First-principles data

r²SCAN gives MnHfN₂ [Pna2₁] a theoretical band gap of 1.47 eV.

GGA-PBEsol gives Ti₂Co₃CuGa₂ [Pn-3m] a K_0 of 191 GPa.

r²SCAN predicts that CuV₈O₂₀ [P-1] has a rigidity modulus of 32 GPa and a Young's modulus of 84 GPa.

r²SCAN gives ScTa₆Ge [Pmmn] a cell volume per atom of 18.4 Å3/atom.

r²SCAN+rVV10 gives SrGa2BiAs [Pm] a magnetic moment per atom of 0.00 Bohr magnetons per atom.

r²SCAN gives strontium hydride fluoride [F-43m] a cell volume per atom of 16.3 Å3/atom.

HSE predicts that CaMn2N2 [P-3m1] has a theoretical smallest direct gap of 1.37 eV.

r²SCAN predicts that TiMo₃Sn₂ [P3m1] has a mass per unit volume of 7.51 g/cc, a signed distance to the hull of all other phases (positive above) of 60 meV per atom, an E_coh of 4.75 eV atom⁻¹ and a N(E_F) of 0.43 per eV per atom.

r²SCAN+rVV10 predicts that Ni₂MoS₅ [P3m1] has a magnetic moment per atom of 0.02 Bohr magnetons per atom.

r²SCAN gives a (1 0 1)-oriented surface of Mn₃Ir₇Al₆ [P4mm] a surface energy σ of 2.34 J/m².

r²SCAN+rVV10 predicts that a (1 0 3)-oriented surface of Na₃V₂Mn₂H₁₂ [P-4] has a surface energy σ of 0.63 J/m².

r²SCAN+rVV10 predicts that copper disulphide [Pnma] has a mass per unit volume of 4.27 g/cc, a signed distance to the hull of all other phases (positive above) of 35 meV per atom, an E_coh of 3.61 eV atom⁻¹ and a N(E_F) of 0.42 per eV per atom. In the lab, CuS2 (pyrite type, Pa-3) shows a density of 4.24 g/cm³.

r²SCAN+U predicts that NiPd₂F₆ [Pnnm] has a cell volume per atom of 13.1 Å3/atom.

r²SCAN+U predicts that Y₄FeTaO₁₀ [Pmc2₁] has a mass per unit volume of 5.90 g/cc, a signed distance to the hull of all other phases (positive above) of 250 meV per atom and a N(E_F) of 0.10 per eV per atom.

r²SCAN gives V₂SiO₄ [Imma] a magnetic moment per atom of 0.00 Bohr magnetons per atom.

r²SCAN+U+rVV10 predicts that BiNi₂TiO₆ [R-3] has a cell volume per atom of 11.1 Å3/atom.